TlAg₈Mg₁₆Ga₇S₃₂ in P-42m, no. 111 by r²SCANh → ΔHf -1.15 eV/atom
Sr₈Zn₄Ta₃SbO₂₀F₄ in P-1, no. 2 by r²SCAN+rVV10 → ΔHf -3.00 eV/atom
Na₃BiO₄ in P2/c, no. 13 by r²SCAN+rVV10 → ΔHf -1.59 eV/atom [experiment: formation enthalpy = -288 kcal/mol, or -1.56 eV/atom (298 K)]
YBiO3 in P4/nmm by r2SCAN → ΔHf -2.54 eV/atom
MgNiGa₅ in P4/mmm, no. 123 by r2SCAN → ΔHf -0.15 eV/atom
TlZn7Be6PS13 in R3 by r²SCANh → ΔHf -0.93 eV/atom
K₂Ba₅Mg₄Mn₈As₁₂ in I4/mmm, no. 139 by r²SCAN+rVV10 → ΔHf -0.97 eV/atom
Mg₁₆Cd₇Sb₂Te₂₃ in P1, no. 1 by HSEsol → ΔHf -0.79 eV/atom
ScHf₄Ti₂N₈ in C2/m, no. 12 by r2SCAN → ΔHf -1.95 eV/atom
Sc₂TiTa₂S in P4/nmm, no. 129 by PBEsol → ΔHf -0.57 eV/atom
La₃B₃N in P-1, no. 2 by r2SCAN → ΔHf -0.74 eV/atom
GeV₂O₆ in C2/m, no. 12 by r²SCAN+U → ΔHf -2.24 eV/atom